r2SCAN meta-GGA predicts that Hf4MnFe3 (space group P4/mmm) (at 8 GPa) has a change in cell volume of -4.167 %.
r2SCAN meta-GGA predicts that CoNiW2P4 (space group P-3m1) (at 3 GPa) has a change in cell volume of -1.332 %.
GGA-PBEsol predicts that MgMnSe2 (space group P4/mmm) (at 5 GPa) (remark: not the ground state) has a change in cell volume of -7.262 %.
r2SCAN meta-GGA gives TiNbPd8 (space group P4/m) (at 2 GPa) a change in cell volume of -0.998 %.
r2SCAN meta-GGA gives LaCoSn6 (space group P4/mmm) (at 1.5 GPa) a change in cell volume of -2.280 %.
r2SCAN meta-GGA gives Y2FeO4 (space group I4/mmm) (at 6 GPa) a change in cell volume of -4.196 %.
r2SCAN meta-GGA predicts that Sc2FeAlC (space group P4/mmm) (at 9 GPa) has a change in cell volume of -5.904 %.
r2SCAN+D3(BJ) gives OF2 (oxygen difluoride) (space group Pnma) (at 4 GPa) (remark: doubtful: the pseudopotential, basis or grid may have caused an error) a change in cell volume of -16.99 %.